Calculated properties

formula & system & theory & remark & electromechanical coupling kt² [%] \\
\hline
wurtzite AlN with Nd on 4.17% of the cation sites & stress-free, one quasi-random Al46Nd2N48 cell & DFT (r2SCAN) & the same calculation in r2SCAN+rVV10 missed its lab check & 6.4 \\
indium- and lanthanum-codoped wurtzite AlN, with 8.33% and 8.33% of cation sites occupied, respectively & fully relaxed, single Al$_{40}$In$_{4}$La$_{4}$N$_{48}$ SQS & DFT-LDA & the same calculation in r2SCAN+rVV10 missed its lab check & 7.1 \\
wurtzite AlN alloyed with B at 16.7% of the cation sites & (0001) thin film under +1% biaxial strain, one quasirandom Al$_{40}$B$_{8}$N$_{48}$ supercell & DFT (r2SCAN) & the same calculation in r2SCAN+rVV10 missed its lab check & 5.8 \\
wurtzite AlN alloyed with Ga at 33.3% of the cation sites & fully relaxed, single Al$_{32}$Ga$_{16}$N$_{48}$ SQS & r2SCAN+rVV10 & this method missed its lab check & 4.1 \\
wurtzite AlN alloyed with Gd at 8.33% of the cation sites & (0001) thin film under +2% biaxial strain, one quasirandom Al$_{44}$Gd$_{4}$N$_{48}$ supercell & DFT-LDA & the same calculation in r2SCAN+rVV10 missed its lab check & 15.4 \\
magnesium- and zirconium-codoped wurtzite AlN, with 25% and 25% of cation sites occupied, respectively & fully relaxed, single Al$_{24}$Mg$_{12}$Zr$_{12}$N$_{48}$ SQS & hybrid DFT (HSE06) & the same calculation in r2SCAN+rVV10 missed its lab check & 32.1 \\
wurtzite AlN alloyed with Er at 8.33% of the cation sites & fully relaxed, single Al$_{44}$Er$_{4}$N$_{48}$ SQS & DFT (r2SCAN) & the same calculation in r2SCAN+rVV10 missed its lab check & 8.3 \\
P-doped wurtzite Al$_{0.67}$Sc$_{0.33}$N (8.33% anion substitution) & fully relaxed, single Al$_{32}$Sc$_{16}$P$_{4}$N$_{44}$ SQS & r2SCAN+rVV10 & this method missed its lab check & 10.6 \\